Computed values

[CCSD(T)//ωB97X-D3(BJ)] the gas-phase dissociative ionization e⁻ + As(SiH3)2 → As(SiH3) + SiH3⁺ + 2 e⁻ (remark: not checked against measurements): thermodynamic energy threshold E_thr at 0 K = 10.68 eV
[r2SCAN ΔSCF on r2SCAN+rVV10 geometries] pristine Cu(111), surface Cu atom (bonded to 9 Cu, and to Cl and Al of the adsorbate; 0.1 Å above the adsorbate-free surface's top heavy atom; one of 2 alike) beside intact adsorbed AlCl3, 1.14 nm⁻² coverage (remark: its lab check passed, but had no case like this): binding energy of the Cu 2p3/2 photoemission line (zero at the Fermi level, calibrated using one measured line) = 932.72 eV, ΔBE(Cu 2p3/2) vs. the substrate peak = -0.08 eV, initial-state contribution to the substrate-referenced copper 2p3/2 binding-energy shift = -0.12 eV, ΔBE_final(Cu 2p3/2) vs. substrate peak = 0.04 eV